Calculated properties

We ran r²SCAN+rVV10 on the band of the Hf-O stretch of OH bonded to Al and Hf (one mode per cell) at the reacting site after the step O-H* + AlMe3 → O-AlMe2* + CH4 on OH-covered monoclinic HfO$_{2}$($\bar{1}$11) (2.3 terminal OH nm⁻², 2.3 bridging OH nm⁻²) (1.3 nm² per periodic cell) (remark: such values missed their lab check in r2SCAN+rVV10; the product may have lower forms; less sure, as it couples to atoms that were held) and found that its harmonic frequency ω is 409 cm-1 and its harmonic wavenumber after deuteration (H → D) is 385 cm-1. We ran ωB97M-V//ωB97X-D3(BJ) on the gas-phase reaction MoO2(acac)2 + cyclo[NHSiH2NHSiH2] → MoO2(NHSiH2NHSiH2OC(CH3)(CHC(O)(CH3)))(acac) (second reactant: a molecular model of a silazane ring of two Si; surface modeled: silicon nitride; acac: acetylacetonate) (remark: not checked against measurements; a structure keeps a stray imaginary mode) and found that its molar reaction enthalpy Δ$_{r}$H at T = 298 K is -80.7 kJ mol⁻¹, its Δ$_{r}$G(100 °C, 1 bar) is -10.7 kJ mol⁻¹, its Δ$_{r}$G(200 °C, 1 bar) is 8.4 kJ mol⁻¹, its Δ$_{r}$G(300 °C, 1 bar) is 27.3 kJ mol⁻¹ and its Δ$_{r}$G(400 °C, 1 bar) is 46.2 kJ mol⁻¹. We ran r²SCAN+rVV10//rev-vdW-DF2 on HCOOH adsorbed on Rh(100) (remark: the same calculation in rev-vdW-DF2 missed its lab check on binding energies) and found that its free energy of adsorption with harmonic vibrational contributions at 200 °C and 10 Pa is 0.19 eV, its free energy of adsorption with harmonic vibrational contributions at 300 °C and 10 Pa is 0.43 eV and its free energy of adsorption with harmonic vibrational contributions at 400 °C and 10 Pa is 0.67 eV. We ran HSE06-D3(BJ)//r²SCAN+rVV10 on the etch reaction PdCl2(s) + CH3OH(g) → PdCl(OCH3)(g) + HCl(g) of PdCl$_{2}$ (bulk) [Pnnm] (remark: only r2SCAN+rVV10 has a lab check's verdict) and found that its ΔE$_{overall}$ per atom removed is 3.61 eV. When Y on Mg's site in MgZnSe2 [P-4m2] (an ordered alloy, with the pure elements as reservoirs) is calculated with hybrid DFT (HSE06) (remark: a hybrid suits this metal reservoir poorly; not checked against measurements), the ΔH$_{f}$ (E$_{F}$ = E$_{VBM}$ + E$_{g}$/2) is -0.96 eV, the equilibrium charge state for a mid-gap Fermi level is 1 e and the E$_{form}$ at the VBM (q = +1) is -2.43 eV. When the reaction Ni(EtCp)2* → Ni(cyclo[C(CHCH3)CHCHCHCH])(EtCp)* + H* on Ni/Si-terminated NiSi(111) precovered with 2.6 H per nm² (slab cell with a surface area of 1.54 nm²) is calculated with RPBE//rev-vdW-DF2, the E$_{TS}$ − E$_{IS}$, with the adsorbed reactant as initial state is 0.89 eV and the TS energy shift, covered minus clean surface, gas-referenced is 0.48 eV. We ran HISS on a regular Si-O bond near the interface of HfO2/nitrided SiO2 on Si(001) (1.4 Å into the amorphous SiO2 from interface 2, the first interface of SiO2 with HfO2, total charge 0, reaction: Si-O + H2 → Si-H + H-O) (remark: one path at one site in one model; an end point may not be fully relaxed; the reactants have a lower arrangement; not checked against measurements) and found that its E$_{a}$ (forward) is 2.18 eV and its reaction energy (negative = exothermic) is 1.57 eV. When a single bismuth adatom at a close-packed step of Ag(100) is calculated with transition-state theory on r²SCAN+rVV10 (remark: this method missed its lab check on barriers; the prefactor is assumed, and may be tenfold off), the rate constant k(25 °C) per path for descent of the step by the exchange mechanism is 3000 s⁻¹, the rate constant k(100 °C) per path for descent of the step by the exchange mechanism is 170000 s⁻¹, the rate constant k(250 °C) per path for descent of the step by the exchange mechanism is 1.7e+07 s⁻¹ and the rate constant k(400 °C) per path for descent of the step by the exchange mechanism is 2.2e+08 s⁻¹. We ran optB88-vdW//rev-vdW-DF2 on the reaction Ir(acac)(CO)2* + O* → Ir(CH3C(O)CHC(CH2)O)(CO)2* + OH* on Ir(100) (acac: acetylacetonate) (remark: this method puts whole depositions too far uphill) and found that its ΔE of reaction with adsorbates at infinite separation is -0.78 eV. When a defect pair of a La dopant on a Zr site and a Sc dopant on a Hf site in ordered Hf$_{0.5}$Zr$_{0.5}$O$_{2}$ [#7] (polar orthorhombic phase, Hf and Zr in alternate (001) planes, charge -1, spin 1/2, about C1 symmetry, nucleus: O with 1 O at 2.09 Å, 1 Hf at 2.16 Å, 2 Zr at 2.18 to 2.23 Å and 1 Sc at 2.40 Å, 2.09 Å from the atom with the most spin) is calculated with PBEsol on HSE06 geometries (remark: this charge is never the stable one), the a$_{iso}$(¹⁷O) is -52.1 MHz, the ¹⁷O dipolar hyperfine coupling T (A∥ = a$_{iso}$ + 2T) is -56.6 MHz, the ¹⁷O quadrupole coupling constant is -5.20 MHz and the N↑ − N↓ in the atom's Voronoi cell is 0.359 electrons. When the pre-reaction complex of the gas-phase protolysis RhF6 + (CH3)2NNH2 → Rh(CH3N(CH3)NH)F5 + HF (quartet state) is calculated with PW6B95-D3(BJ)//ωB97X-D3(BJ) (remark: not checked against measurements), the enthalpy relative to the separated reactants at 298 K is -343.1 kJ mol⁻¹. We ran r²SCAN+rVV10 on rock salt ZnO with In on 12.5% of the cation sites and compensating vacancies on 6.25% of the cation sites (stress-free, one quasi-random Zn39In6O48 cell) and found that its average Bader charge of Zn is 1.33 e, its average Bader charge of In is 1.92 e and its average Bader charge of O is -1.32 e.